Calculated properties

## Pca2_1 HfO2 (011) slab in vacuum (8 cation layers), polarized along c, with F⁻ adsorbates on the positive surface and fluorine substituted for oxygen on the negative, each at a coverage of 1 per 37 Å²
r²SCAN+rVV10 results
remark: not checked against measurements
change from the bulk in the spacing between cation layers 1 and 2 (counted from the polarization's positive face): -21.8 %
change from the bulk in the spacing between cation layers 2 and 3 (counted from the polarization's positive face): 10.6 %
change from the bulk in the spacing between cation layers 3 and 4 (counted from the polarization's positive face): -3.1 %
change from the bulk in the spacing between cation layers 4 and 5 (counted from the polarization's positive face): 2.5 %
change from the bulk in the spacing between cation layers 5 and 6 (counted from the polarization's positive face): -2.0 %
change from the bulk in the spacing between cation layers 6 and 7 (counted from the polarization's positive face): 4.7 %

## substrate-free ZrO2 film 2 cation layers thick, cut parallel to the (001) plane of the monoclinic P21/c crystal, unpassivated
r²SCAN+rVV10 results
remark: this method missed its lab check; it may have no barrier to the lower form; only metastable
change from the bulk in the spacing between cation layers 1 and 2 (counted from the surface, mean of both faces): 0.7 %